DFT results

SiSn in Cm (at 6 GPa) was studied in HSE06 (remark: doubtful), where its calculated band-gap energy equals 0.21 eV.
Hf3SiO8 in Immm was studied in LDA, where its calculated band-gap energy equals 2.78 eV.
Within HSE06, ordered Mg0.75Zn0.25Te in No. 215 is found to have a calculated band-gap energy of 2.78 eV.
yavapaiite-type BaHfP2O8 (uniaxial strain ∥ [001]: -0.75%) was studied in r2SCAN (remark: without LO-TO splitting), where its highest phonon wavenumber at q = 0 (without LO–TO splitting) equals 1199 cm-1.
YZrAs in No. 129 was studied in r2SCAN, where its cell length a equals 4.120 angstrom, its unit cell dimension c equals 7.914 angstrom, its calculated density equals 6.306 g cm⁻³ and its average nearest-neighbor distance equals 2.946 angstrom.
Within PBEsol, Sr6PbO8 in No. 225 is found to have a volume per atom of 17.4 Å3/atom.
Within r2SCAN, Pb4CdS3Se2 in No. 107 (biaxially strained by +0.75% in the (110) plane) (remark: without LO-TO splitting) is found to have a highest phonon wavenumber at q = 0 (without LO–TO splitting) of 219 cm-1.
Within r²SCAN+SOC, PtAu2In in I-4m2 is found to have an electronic density of states near the Fermi level (within about 0.2 eV) of 0.309 states/eV per atom and an average electron speed at the Fermi level of 9.289 10⁵ m/s.
Si3C in No. 156 (pressurized to 6 GPa) was studied in PBEsol, where its calculated band-gap energy equals 0.00 eV.
Ca2Pb3O8 in No. 12 (pressurized to 5 GPa) was studied in r²SCAN+rVV10, where its calculated lowest direct bandgap equals 1.985 eV.
Within r²SCAN+rVV10, LaZn3Si in No. 107 is found to have a volume per atom of 18.5 Å3/atom.
Within OFR2, BaY3Al8 in No. 156 is found to have an electronic density of states near the Fermi level (within about 0.4 eV) of 0.533 states/eV per atom.